DFT results

According to BEEF-vdW on rescaled rev-vdW-DF2 geometries, a subsurface F interstitial in Ti₅Si₃(0001) (Si/Ti termination) (F coverage 4.2 atoms/nm² (2 per cell), most weakly bound atom at its most stable subsurface site within 2.15 Å of the surface, the rest staying adsorbed) (remark: the same calculation in rev-vdW-DF2 missed its lab check on pure metals; run without spin, though it may be magnetic) has an energy relative to adsorbed F of 0.83 eV.
According to rev-vdW-DF2, subsurface interstitial F under the N-terminated ε-TaN(10-11) surface (the most weakly bound atom of an adsorbed layer of 9.5 F atoms/nm² (8 per cell), with the others left on the surface, most stable site up to 2.15 Å deep) (remark: this method missed its lab check on pure metals; metastable, as a structure with another adatom moved lies lower) has an energy relative to adsorbed F of 2.83 eV.